compound  space group  system  method  remark  result
Cd2SnS2Se  P3m1  neutral Se-on-S antisite (next to 6 Cd), 24-atom cell  LDA  -  theoretical HOMO-LUMO energy gap ΔEHL 0.000 eV
Tl3NbO4  Imm2  Hg substituting for Tl (3-fold site), 1 in 12  HISS  -  theoretical HOMO-LUMO energy gap ΔEHL 1.687 eV; net spin magnetization integrated over the cell 1 μ_B; largest local magnetic moment (spin contribution) 0.195 μ_B
B1 yttrium nitride  -  cerium incorporated on the yttrium sublattice, 1 out of 16  PBEsol  -  theoretical HOMO-LUMO energy gap ΔEHL 0.000 eV
Sc2In3AlN6  No. 25  carbon incorporated on the nitrogen sublattice (site 4 of 6), 1 out of 12  HSE06  doubtful: the run may have ended in a false, metastable or unconverged electronic or spin state  theoretical HOMO-LUMO energy gap ΔEHL 0.000 eV
AgGaSSe  No. 24  antimony incorporated on the selenium sublattice, 25% Sb doping  PBEsol  -  theoretical HOMO-LUMO energy gap ΔEHL 0.000 eV
germanium  No. 96  tellurium at a substitutional site (site 2 of 2), 8.33% Te doping  rSCAN  -  theoretical HOMO-LUMO energy gap ΔEHL 0.000 eV
SrBi2O4  No. 12  palladium incorporated on the bismuth sublattice (site 2 of 2), 12.5% Pd doping  HISS  -  theoretical HOMO-LUMO energy gap ΔEHL 2.459 eV; net spin magnetization integrated over the cell 1 μ_B; largest local magnetic moment (spin contribution) 0.415 μ_B
SnGe6Si  No. 38  neutral germanium-on-tin antisite, periodic cell with 32 atoms  GFN1-xTB (tight binding)  -  theoretical HOMO-LUMO energy gap ΔEHL 0.000 eV
In5GaAs3Sb3  No. 156  neutral indium interstitial, periodic cell with 36 atoms  SCAN  -  theoretical HOMO-LUMO energy gap ΔEHL 0.000 eV
Al7N2As5  No. 8  selenium incorporated on the arsenic sublattice (site 3 of 3), 1 out of 10  HSE06  -  theoretical HOMO-LUMO energy gap ΔEHL 0.000 eV
α-sodium monouranate  -  nitrogen incorporated on the oxygen sublattice (5-fold site), 12.5% N doping  HSE06  -  theoretical HOMO-LUMO energy gap ΔEHL 1.612 eV; largest local magnetic moment (spin contribution) 0.513 μ_B
InGa6AsSb6  No. 8  -  HSE06  -  theoretical HOMO-LUMO energy gap ΔEHL 0.068 eV
Sc2IrBiO8  Cmmm  neutral O vacancy (next to 1 Bi, 1 Ir and 1 Sc), 24-atom cell  r2SCANh  not the ground state  theoretical HOMO-LUMO energy gap ΔEHL 1.318 eV; net spin magnetization integrated over the cell 3.998 μ_B; largest local magnetic moment (spin contribution) 1.193 μ_B
CuCrGeS4  No. 12  neutral germanium-on-sulfur antisite (next to 1 Cr, 1 Cu and 2 Ge), periodic cell with 28 atoms  r2SCAN  doubtful: the moment doesn't fit the electron count, so bands are partly filled on this k-mesh  theoretical HOMO-LUMO energy gap ΔEHL 0.000 eV
BaPdCl4  No. 60  -  TASK  -  theoretical HOMO-LUMO energy gap ΔEHL 1.877 eV
Ag2HgSiSe3Te  Cm  Br substituting for Se (site 2 of 2), 1 in 12  optPBE-vdW  -  theoretical HOMO-LUMO energy gap ΔEHL 0.000 eV
SnGe9Si6  No. 160  neutral germanium vacancy (site 8 of 9), periodic cell with 48 atoms  HSE06  -  theoretical HOMO-LUMO energy gap ΔEHL 0.000 eV
PtS  P42/m  Si substituting for Pt (site 3 of 3), 1 in 16  r2SCAN+rVV10  -  theoretical HOMO-LUMO energy gap ΔEHL 0.000 eV
monoclinic AlNbO4  C2/m  Re substituting for Nb, 1 in 6  r2SCAN  -  theoretical HOMO-LUMO energy gap ΔEHL 1.108 eV
MgAl2O4  Cmcm  As substituting for O (next to 4 Al), 1 in 40  DD-r2SCANH  -  theoretical HOMO-LUMO energy gap ΔEHL 4.031 eV; net spin magnetization integrated over the cell 1 μ_B; largest local magnetic moment (spin contribution) 0.415 μ_B
Sr3CaSn4O12  Pm  neutral O vacancy (site 3 of 8), 40-atom cell  vdW-DF2  -  theoretical HOMO-LUMO energy gap ΔEHL 0.997 eV
Cu2HgSnS4  I-42m  Si substituting for S, 6.25% Si  HSE06  -  theoretical HOMO-LUMO energy gap ΔEHL 0.000 eV
Ga5AlAs2Sb4  No. 6  mercury incorporated on the aluminum sublattice, 1 out of 4  LDA  -  theoretical HOMO-LUMO energy gap ΔEHL 0.000 eV
Pb3SnSeTe3  Pmm2  neutral Te-on-Sn antisite, 32-atom cell  r2SCAN  -  theoretical HOMO-LUMO energy gap ΔEHL 0.000 eV
CaCuAs  P31m  Cd substituting for Cu, 1 in 9  PBEsol  -  theoretical HOMO-LUMO energy gap ΔEHL 0.000 eV
K2PtAs2  No. 15  neutral arsenic vacancy, periodic cell with 30 atoms  r2SCAN+rVV10  -  theoretical HOMO-LUMO energy gap ΔEHL 0.000 eV
Ga3PAsSb  No. 31  lead incorporated on the gallium sublattice (next to 1 As, 2 P and 1 Sb), 1 out of 12  HSE06  -  theoretical HOMO-LUMO energy gap ΔEHL 0.000 eV
CuSn2GaO4  No. 12  neutral copper-on-tin antisite, periodic cell with 32 atoms  HSE06  -  theoretical HOMO-LUMO energy gap ΔEHL 1.260 eV; net spin magnetization integrated over the cell 1 μ_B; largest local magnetic moment (spin contribution) 0.705 μ_B
CsNa2YBr6  No. 146  neutral bromine-on-sodium antisite (site 2 of 2), periodic cell with 30 atoms  mTASK  -  theoretical HOMO-LUMO energy gap ΔEHL 2.442 eV
hexagonal gallium(III) sulfide  No. 169  titanium incorporated on the gallium sublattice (site 1 of 2), 1 out of 12  PBEsol  -  theoretical HOMO-LUMO energy gap ΔEHL 0.214 eV
Si3Ge2Sn  No. 8  arsenic incorporated on the germanium sublattice (next to 1 Ge, 1 Si and 2 Sn), 1 out of 12  LDA  -  theoretical HOMO-LUMO energy gap ΔEHL 0.000 eV
Ge4Sb4S5Te5  No. 1  -  HSE06  doubtful: the k-points may have missed a band edge, or a crossing of bands  theoretical HOMO-LUMO energy gap ΔEHL 0.161 eV